Simulation summary

AM05 run on HgBe3Se3Te [#156] finished: density of electronic states g(E) within roughly 0.2 eV on either side of the Fermi level = 0.365 states/eV per atom
GGA-PBEsol run on TaAsO5 [#129] (remark: doubtful) finished: hole effective mass mh* harmonically averaged over directions = 2.775 mₑ
PET-OMAD-S (machine-learned potential) run on Mg2CrSO8 [#38] finished: V/N = 12 Å3/atom
HSE run on Au3Zn [#123] (remark: without LO-TO splitting) finished: maximum zone-center phonon frequency (no LO-TO splitting) = 166 cm^-1
optB86b-vdW run on WC-type NbN finished: density of electronic states g(E) within roughly 0.4 eV on either side of the Fermi level = 0.156 states/eV per atom
vdW-DF2 run on LuAlCO [P63mc] finished: V/N = 13 Å3/atom
r²SCAN run on ScB2C2 [#140] finished: ρ = 3.307 g/cm^3, average nearest-neighbor distance ⟨dNN⟩ = 1.708 angstrom, a-axis length = 5.258 angstrom, lattice constant c = 6.582 angstrom, average of the 16 shortest interatomic distances from the Sc site = 2.594 angstrom [lab value: ScB2C2 (Pbam): density = 3.35 g/cm³ (from unit cell)]
Stillinger-Weber (force field) run on Cd2HgZnTe2SeS [#25] finished: Voigt–Reuss–Hill shear modulus = 23.72 GPa, isotropic Young's modulus in the Voigt–Reuss–Hill (VRH) scheme = 62.16 GPa, highest Γ-point phonon frequency of the simulation cell = 400.0 cm^-1, energy relative to the composition-weighted average of Cd2HgZnSe3S and Cd2HgZnTe3S in their Pmm2 forms = 8.929 meV per atom, Poisson's ratio (Hill) = 0.310, longitudinal sound velocity vl (polycrystalline) = 3.718 km/s
r²SCAN run on Ga2Al2AsSb3 [#8], on the lattice of Ga2Al2PSb3 finished: average nearest-neighbor distance ⟨dNN⟩ = 2.544 angstrom, average of the 4 shortest interatomic distances from the As site = 2.484 angstrom
WC run on Li2SnO3 [Cmc21] finished: electron effective mass m* = 0.44 mₑ
GGA-PBEsol run on LiHgBiF6 [#143] finished: bulk modulus B = 71 GPa
HSE run on BaSr3H4N4 [#44] finished: theoretical band gap = 2.3 eV
HSE run on Zr4Mo [#12] finished: density of electronic states g(E) within roughly 0.2 eV on either side of the Fermi level = 0.769 states/eV per atom
r2SCAN+D3(BJ)-ATM run on Ca4Po3Te [#221] finished: V/N = 34 Å3/atom
GGA-PBEsol run on Sb3AlN3P [#156] finished: V/N = 19 Å3/atom
r2SCAN+D3(BJ)-ATM run on thortveitite (Sc2Si2O7) (remark: without LO-TO splitting) finished: maximum zone-center phonon frequency (no LO-TO splitting) = 1166 cm^-1
r²SCAN run on Mg2Co3Ga [#166], +2% biaxial strain in the (0001) plane finished: V/N = 14 Å3/atom
PET-MAD-S 1.6 (machine-learned potential) run on LiMoOsIn [F-43m] finished: formation energy per atom = 0.1 eV per atom
GGA-PBEsol run on Lu3GaInN5 [#44] finished: hole effective mass mh* harmonically averaged over directions = 0.378 mₑ
v2-sregTM run on CdGa [P-6m2] (remark: doubtful) finished: average Fermi velocity = 11.85 10⁵ m/s
r²SCAN run on Ga3PAs2 [#44] (remark: without LO-TO splitting) finished: maximum zone-center phonon frequency (no LO-TO splitting) = 359 cm^-1
optB86b-vdW run on Li2TlCl3 [#71] finished: lowest q = 0 optical phonon frequency ν_opt (minus sign if imaginary) = 48.70 cm^-1
LDA run on Ti3MoCuNi [#139] (remark: doubtful: it includes the strain energy of another functional's geometry) finished: energy relative to the composition-weighted average of Ti3MoCu2 and Ti3MoNi2 in their P4/mmm forms = 3.725 meV per atom
LAK run on VSi2C3 [#156] finished: magnetization M = 0.2 Bohr magnetons per atom
optB86b-vdW run on CrIr3 [#221], +3% uniaxial strain along [111] finished: density of electronic states g(E) within roughly 0.2 eV on either side of the Fermi level = 0.764 states/eV per atom, average Fermi velocity = 5.354 10⁵ m/s, spin polarization P close to the Fermi level = 41.62 %, largest single-site spin moment (m_max) = 1.727 μB, energy difference ΔE with respect to the unstrained lattice = 23.09 meV per atom, uniaxial stress σ (positive in tension) = 17.48 GPa
HSE run on ZrHfRu2 [#123] finished: lowest q = 0 optical phonon frequency ν_opt (minus sign if imaginary) = 102.8 cm^-1
DD-r2SCANH run on Mg2BrI3 [Pm], +3% uniaxial strain along [010] finished: theoretical band gap = 5.7 eV
r2SCAN+D3(BJ) run on GeBiTe3 [R-3] finished: lowest q = 0 optical phonon frequency ν_opt (minus sign if imaginary) = 30.22 cm^-1
PBEsol+D3 run on CaF2 [Fm-3m], started as Immm finished: relative energy (fluorite-type polymorph taken as zero) = 0.000 meV per atom
HSEsol run on V2N [#58] finished: theoretical band gap = 0.0 eV
HSE run on Li2PtO2 [#71], on the lattice of Li2NiO2 finished: theoretical band gap = 2.5 eV
LDA run on P2Se5 [Fdd2] finished: hole effective mass mh* harmonically averaged over directions = 1.077 mₑ